Formula & Space group & Method & Result \\
\hline
La8Ga2Sb & C2/m & r2SCAN & average La Bader charge 0.62 e; average Ga Bader charge -1.62 e; average Sb Bader charge -1.70 e \\
AuCu₄Ho & #216 & r2SCAN & lightness (L*) 76; CIELAB a* -8; CIE 1976 b* coordinate -6; metric chroma C*_ab 11 \\